We ran HSE06 hybrid DFT on Ge on Si's site with added H near the interface of nitrided SiO2 on the polar faces of 4H-SiC (Si-face 4H-SiC(0001)/nitrided SiO₂ interface 1, 3.2 Å on the 4H-SiC side) (remark: one site in one model; this method missed its lab check) and found that its +1/-1 trap level above the valence band edge of 4H-SiC is 2.03 eV.